Simulation summary

Cs4PbSb4Sn3 (space group P3m1) / r²SCAN / electron effective mass m* 1.06 m0
BrCl2FPdRb2 (space group Amm2) / r²SCAN / electron effective mass m* 1.20 m0
Al2B4As3PSb2 (space group Cm) / r²SCAN (remark: doubtful) / electron effective mass m* 0.17 m0
F5Na2OP (space group Imm2) / PBEsol+D3(BJ) / electron effective mass m* 0.61 m0